Calculated properties

We ran LAK on r2SCAN geometries on an O atom (bonded to 3 In and 1 Ga; 2.40 Å from the defect) at interstitial H (charge -1; as a hydroxyl; nearest metals In at 2.5 Å, In at 2.6 Å, In at 2.7 Å, Ga at 2.8 Å and Ga at 3.1 Å) in amorphous In-Ga-O with In:Ga = 2:1 (remark: such values missed their lab check; a learned potential made the glass; metals trap two of the electrons, and in HSE06 such forms are almost never as stable as charge +1; includes a lasting rearrangement of the glass) and found that its ¹⁷O quadrupolar coupling constant C_Q is -2.27 MHz.
When an O atom (bonded to 3 In and 1 Ga; 3.12 Å from the defect) at an O vacancy holding one H (charge -1; as H on metal; the missing O was bonded to 1 In, 1 Ga and 1 Zn; nearest metals In at 1.8 Å, Zn at 2.1 Å, Ga at 2.3 Å, In at 3.2 Å and In at 3.3 Å) in a-InGaZnO (In:Ga:Zn = 2:3:1) is calculated with r2SCAN meta-GGA (remark: such values missed their lab check; a learned potential made the glass; it may ionize in a larger cell; metals trap two of the electrons, and in HSE06 such forms are almost never as stable as charge +1; includes a lasting rearrangement of the glass), the ¹⁷O quadrupolar coupling constant C_Q is 2.70 MHz and the ηQ is 0.48.
When an O atom (bonded to 1 In and 2 Ga; to 3 Ga without the defect; 3.01 Å from the defect) at an O vacancy holding one H (charge +1; as H on metal; the missing O was bonded to 1 In and 2 Ga; nearest metals Ga at 1.8 Å, Ga at 2.2 Å, In at 3.3 Å, In at 3.4 Å and Ga at 3.5 Å) in a-InGaZnO (In:Ga:Zn = 1:2:1) is calculated with LAK on r2SCAN geometries (remark: such values missed their lab check; a learned potential made the glass), the ¹⁷O quadrupolar coupling constant C_Q is 3.57 MHz.
When an O atom (bonded to 4 Zn at 1.86 to 2.06 Å) in amorphous In-Zn oxide (In:Zn = 1:5) (defect-free, quenched sample 5) is calculated with HSE06 on r2SCAN geometries (remark: such values missed their lab check; a learned potential made the glass; the sign means little, as η is near 1), the ¹⁷O quadrupolar coupling constant C_Q is -1.89 MHz.
We ran LAK on r2SCAN geometries on an O atom (bonded to 2 In and 2 Ga; to 1 In and 2 Ga without the defect; 2.63 Å from the defect) at interstitial H (charge -1; as H on metal; nearest metals Ga at 1.6 Å, In at 2.3 Å, Zn at 2.7 Å, In at 2.8 Å and In at 3.3 Å) in a-InGaZnO (In:Ga:Zn = 3:2:1) (remark: such values missed their lab check; a learned potential made the glass; usually not the lowest form at this charge) and found that its ¹⁷O quadrupolar coupling constant C_Q is -3.39 MHz.
We ran HSE06 on r2SCAN geometries on an O atom (bonded to 2 In and 1 Ga at 1.82 to 2.17 Å) (the lower in coupling of 2 such) in amorphous In-Ga oxide (In:Ga = 3:1) (defect-free, quenched sample 6) (remark: such values missed their lab check; a learned potential made the glass) and found that its ¹⁷O quadrupolar coupling constant C_Q is 4.72 MHz.
We ran LAK on r2SCAN geometries on an O atom (bonded to 2 In and 2 Ga; to 1 In and 2 Ga without the defect; 2.81 Å from the defect) at an O vacancy (charge +2; the missing O was bonded to 1 In and 2 Ga; nearest metals Ga at 1.8 Å, Ga at 2.3 Å, In at 2.5 Å, In at 3.1 Å and In at 3.4 Å) in amorphous In-Ga oxide (In:Ga = 1:1) (remark: such values missed their lab check; a learned potential made the glass) and found that its ¹⁷O quadrupolar coupling constant C_Q is -2.14 MHz.
When an O atom (bonded to 1 In and 3 Zn at 2.06 to 2.20 Å) in amorphous In-Zn oxide (In:Zn = 1:2) (defect-free, quenched sample 7) is calculated with r2SCAN meta-GGA (remark: such values missed their lab check; a learned potential made the glass), the ¹⁷O quadrupolar coupling constant C_Q is 4.78 MHz and the ηQ is 0.41.